Computed values

When Cl1 H2 Lu1 S2 (P21/m) is calculated with GGA-PBEsol, the volume is 17.2 Å³/atom.

We ran HSE on Al3 Re1 Rh2 (P4/mmm) and found that its volume is 13.4 Å³/atom.